{"formula": "the gas-phase dissociative electron attachment e⁻ + GaHF → GaF + H⁻", "xc": "PBE0-D3(BJ)//ωB97X-D3(BJ)", "remark": "not checked against measurements", "thermodynamic threshold (T = 0 K) [eV]": 0.27}
{"formula": "the gas-phase dissociative electron attachment e⁻ + SiCl3(OPh) → SiCl2(OPh) + Cl⁻", "xc": "r2SCAN-D4//ωB97X-D3(BJ)", "remark": "not checked against measurements", "thermodynamic threshold (T = 0 K) [eV]": 1.10}
{"formula": "gas-phase dissociative electron attachment e⁻ + ZrCl3(NEt2) → ZrCl2(NEt2)⁻ + Cl", "xc": "r2SCAN-D4//ωB97X-D3(BJ)", "remark": "not checked against measurements", "thermodynamic threshold (T = 0 K) [eV]": 4.43}
{"formula": "gas-phase dissociative ionization e⁻ + Hacac → CH3C(OH)CHCO⁺ + CH3 + 2 e⁻", "case": "parent molecule: acetylacetone (enol)", "xc": "r2SCAN-D4//ωB97X-D3(BJ)", "thermodynamic threshold (T = 0 K) [eV]": 9.85}
{"formula": "dissociative ionization of gas-phase MnCl(CO)2 by electron impact to give Mn(CO)2⁺ + Cl + 2e⁻", "xc": "r2SCAN-D4//ωB97X-D3(BJ)", "remark": "not checked against measurements", "thermodynamic threshold (T = 0 K) [eV]": 11.01}
{"formula": "gas-phase dissociative electron attachment e⁻ + As(SiMe3)Cl2 → As(SiMe3)Cl + Cl⁻", "xc": "ωB97M-V//ωB97X-D3(BJ)", "remark": "not checked against measurements", "thermodynamic threshold (T = 0 K) [eV]": -0.34}
{"formula": "electron-induced dipolar dissociation of gaseous SeO2F2 into O⁻ and SeOF2⁺", "xc": "CCSD(T)//ωB97X-D3(BJ)", "remark": "not checked against measurements", "thermodynamic threshold (T = 0 K) [eV]": 12.80}
{"formula": "gas-phase ion-pair formation e⁻ + GeMeI2 → GeMeI⁺ + I⁻ + e⁻", "xc": "CCSD(T)//ωB97X-D3(BJ)", "remark": "not checked against measurements", "thermodynamic threshold (T = 0 K) [eV]": 6.93}
{"formula": "dissociative electron attachment to gas-phase FeOF yielding FeF⁻ + O", "xc": "PBE0-D3(BJ)//ωB97X-D3(BJ)", "remark": "not checked against measurements; a ground state's spin is unsure", "thermodynamic threshold (T = 0 K) [eV]": 2.97}
{"formula": "gas-phase dissociative electron attachment e⁻ + BMe2(NHtBu) → BMe2 + NHtBu⁻", "xc": "B2GP-PLYP-D3(BJ)//ωB97X-D3(BJ)", "remark": "not checked against measurements", "thermodynamic threshold (T = 0 K) [eV]": 4.74}
{"formula": "the gas-phase dissociative ionization e⁻ + Ni(NH2)2 → Ni(NH2)⁺ + NH2 + 2 e⁻", "xc": "PBE0-D3(BJ)//ωB97X-D3(BJ)", "remark": "not checked against measurements", "thermodynamic threshold (T = 0 K) [eV]": 10.83}
{"formula": "dissociative ionization of gas-phase MoSF2 by electron impact to give MoSF⁺ + F + 2e⁻", "xc": "B2GP-PLYP-D3(BJ)//ωB97X-D3(BJ)", "remark": "not checked against measurements; spin-contaminated", "thermodynamic threshold (T = 0 K) [eV]": 13.74}